[HSE06] AlIn2N7Sc4 [Cm], neutral In vacancy (site 2 of 2), 42-atom host supercell, chemical potentials taken from the elemental phases (remark: doubtful: it includes the strain energy of another functional's geometry): formation energy = 5.90 eV
[PET-OMat-S (machine-learned potential)] GeSi7Ti6Zr2 [Cm], neutral Si vacancy (site 3 of 5), 32-atom host supercell, chemical potentials taken from the elemental phases: formation energy = 2.36 eV
[PET-OMat-S (machine-learned potential)] As2Ga5Sb3 [Cm], neutral As vacancy (site 2 of 2), 30-atom host supercell, chemical potentials taken from the elemental phases: formation energy = 2.75 eV
[HSE06] Zr4PtGa3 [Pmm2], neutral Ga vacancy (site 2 of 3), 32-atom cell, from the pure elements (remark: doubtful: it includes the strain energy of another functional's geometry): formation energy = 2.96 eV
[r2SCAN+D3(BJ)-ATM+SOC] GaInLaY [P4mm], neutral Y vacancy, 32-atom host supercell, chemical potentials taken from the elemental phases (remark: doubtful: it includes the strain energy of another functional's geometry): formation energy = 1.72 eV
[r2SCAN+rVV10] AlBr4 [P-1], neutral interstitial Li atom, 30-atom host supercell, chemical potentials taken from the elemental phases (remark: doubtful: it includes the strain energy of another functional's geometry): formation energy = -2.13 eV
[PBEsol] BiBr6InTl2 [R3], neutral interstitial H atom, 30-atom host supercell, chemical potentials taken from the elemental phases: formation energy = 1.40 eV
[LDA] FeHfPd6 [P4/mmm], neutral antisite Fe on the Pd sublattice (next to 4 Hf and 8 Pd), 32-atom host supercell, chemical potentials taken from the elemental phases: formation energy = 1.52 eV